DFT results

With r2SCAN+D3(BJ), we obtain for a two-dimensional crystal of TaMoSe4 (Cm, no. 8) (1 layer) a cleavage energy of 0.47 J/m².

Calculations on a two-dimensional crystal of WMoSe2Te2 (C2/m, no. 12) (1 layer) with SevenNet-l3i5+D3(BJ) (machine-learned potential) yield a cleavage energy of 0.58 J/m².

Calculations on a two-dimensional crystal of SnSSe (C2/m, no. 12) (2 layers) with rVV10 yield a cleavage energy of 0.38 J/m².

With rVV10, we obtain for a two-dimensional crystal of Ge2SnF8 (C2/m, no. 12) (2 layers) a cleavage energy of 0.29 J/m².

With r2SCAN+D3(BJ), we obtain for a two-dimensional crystal of Ti3Te2 (I4/mmm, no. 139) (1 layer) a cleavage energy of 0.61 J/m².

With PBEsol+D3(BJ), we obtain for a sheet of delta-GaSe (P63mc) (1 layer) a cleavage energy of 0.47 J/m².

With rVV10, we obtain for a two-dimensional crystal of ordered HfS1.5Te0.5 (C2/m, no. 12) (4 layers) a cleavage energy of 0.40 J/m².

With r2SCAN+rVV10, we obtain for a two-dimensional crystal of tin monosulfide (Cmc21, no. 36) (3 layers) a cleavage energy of 0.51 J/m².